First-principles data

Ga₃Rh₂Y₃ (space group Cmcm, #63) by r2SCAN -> electrons per atom (filled shells, Ga 4p) 2.3, band centre from the Fermi level (filled shells, Ga 4p) -2.27 eV
Tl₆IBr₃F₂ (space group C2/m, #12) by r²SCAN+rVV10 -> electrons per atom (filled shells, Br 4p) 5.3, band centre from the valence band top (filled shells, Br 4p) -1.82 eV, electrons per atom (filled shells, F 2p) 5.6, band centre from the valence band top (filled shells, F 2p) -3.18 eV
GaCuHf (space group P6₃/mmc, #194) by r2SCAN -> electrons per atom (filled shells, Hf 5d) 3.1, band centre from the Fermi level (filled shells, Hf 5d) -2.31 eV, electrons per atom (filled shells, Cu 3d) 9.6, band centre from the Fermi level (filled shells, Cu 3d) -3.46 eV, electrons per atom (filled shells, Ga 4s) 1.2, band centre from the Fermi level (filled shells, Ga 4s) -7.04 eV
KH₂PO₄ (space group P1̄, #2) by r2SCAN -> electrons per atom (filled shells, O 2p) 5.1, band centre from the valence band top (filled shells, O 2p) -2.80 eV
In₆IrCa (space group P4/mmm, #123) by r2SCAN -> electrons per atom (filled shells, Ir 5d) 8.2, band centre from the Fermi level (filled shells, Ir 5d) -2.38 eV, electrons per atom (filled shells, In 5s) 1.1, band centre from the Fermi level (filled shells, In 5s) -5.82 eV, electrons per atom (filled shells, In 5p) 2.1, band centre from the Fermi level (filled shells, In 5p) -3.17 eV
Nb₂FeBa₃O₉ (space group C2/m, #12) by r²SCAN+U -> electrons per atom (filled shells, Ba 5p) 5.9, band centre from the valence band top (filled shells, Ba 5p) -12.11 eV, electrons per atom (filled shells, Fe 3d) 6.1, band centre from the valence band top (filled shells, Fe 3d) -3.60 eV, electrons per atom (filled shells, Nb 4d) 2.5, band centre from the valence band top (filled shells, Nb 4d) -5.00 eV
C2H6TeSBr4 (space group P-1) by r²SCAN+rVV10 -> electrons per atom (filled shells, C 2p) 3.4, electrons per atom (filled shells, H 1s) 0.6, band centre from the valence band top (filled shells, H 1s) -5.15 eV, electrons per atom (filled shells, Te 5s) 2.0, band centre from the valence band top (filled shells, Te 5s) -11.11 eV, electrons per atom (filled shells, Te 5p) 2.9
InSrRaSbO₆ (space group F4̄3m, #216) by r2SCAN -> electrons per atom (filled shells, In 5s) 0.5, band centre from the valence band top (filled shells, In 5s) -5.68 eV, electrons per atom (filled shells, In 5p) 0.8, band centre from the valence band top (filled shells, In 5p) -3.67 eV, electrons per atom (filled shells, Sb 5s) 0.7, band centre from the valence band top (filled shells, Sb 5s) -7.70 eV
Ta₂Zr₃Ge₃ (space group P6₃/mcm, #193) by r2SCAN -> electrons per atom (filled shells, Zr 4d) 3.1, band centre from the Fermi level (filled shells, Zr 4d) -2.27 eV, electrons per atom (filled shells, Ta 5d) 4.1, band centre from the Fermi level (filled shells, Ta 5d) -2.52 eV, electrons per atom (filled shells, Ge 4s) 1.3, band centre from the Fermi level (filled shells, Ge 4s) -9.58 eV
Sn₄Au₃RhBa₂ (space group P4̄m2, #115) by r2SCAN -> electrons per atom (filled shells, Ba 5p) 6.0, band centre from the Fermi level (filled shells, Ba 5p) -13.72 eV, electrons per atom (filled shells, Rh 4d) 8.6, band centre from the Fermi level (filled shells, Rh 4d) -1.94 eV, electrons per atom (filled shells, Au 5d) 9.7, band centre from the Fermi level (filled shells, Au 5d) -5.00 eV
CaCrO3 (space group P-1) by r²SCAN+U -> electrons per atom (filled shells, Cr 3d) 3.9, band centre from the valence band top (filled shells, Cr 3d) -3.32 eV, electrons per atom (filled shells, O 2p) 5.0, band centre from the valence band top (filled shells, O 2p) -3.26 eV
Pd₉CaSb₂ (space group P4/mmm, #123) by r2SCAN -> electrons per atom (filled shells, Pd 4d) 9.4, band centre from the Fermi level (filled shells, Pd 4d) -2.78 eV, electrons per atom (filled shells, Sb 5s) 1.6, band centre from the Fermi level (filled shells, Sb 5s) -9.92 eV, electrons per atom (filled shells, Sb 5p) 3.0, band centre from the Fermi level (filled shells, Sb 5p) -5.01 eV
C4H13GaN2 (space group P-1) by r²SCAN+rVV10 -> electrons per atom (filled shells, Ga 4p) 1.2, band centre from the valence band top (filled shells, Ga 4p) -3.34 eV, electrons per atom (filled shells, C 2p) 3.4, band centre from the valence band top (filled shells, C 2p) -4.39 eV
MgZnIn (space group P63/mmc) by r2SCAN -> electrons per atom (filled shells, Zn 3d) 10, band centre from the Fermi level (filled shells, Zn 3d) -7.80 eV, electrons per atom (filled shells, In 5s) 1.6, band centre from the Fermi level (filled shells, In 5s) -5.71 eV, electrons per atom (filled shells, In 5p) 3.1, band centre from the Fermi level (filled shells, In 5p) -3.19 eV
PaFe₂Tl₃O₆ (space group P3̄m1, #164) by r²SCAN+U -> electrons per atom (filled shells, Pa 6d) 1.7, band centre from the valence band top (filled shells, Pa 6d) -4.05 eV, electrons per atom (filled shells, Pa 5f) 1.5, band centre from the valence band top (filled shells, Pa 5f) -2.28 eV, electrons per atom (filled shells, O 2p) 4.9, band centre from the valence band top (filled shells, O 2p) -2.58 eV
Zn₃AuRhNiZr₃ (space group P6̄, #174) by r2SCAN -> electrons per atom (filled shells, Zr 4d) 3.3, band centre from the Fermi level (filled shells, Zr 4d) -2.22 eV, electrons per atom (filled shells, Ni 3d) 8.8, band centre from the Fermi level (filled shells, Ni 3d) -2.19 eV, electrons per atom (filled shells, Rh 4d) 8.4, band centre from the Fermi level (filled shells, Rh 4d) -2.98 eV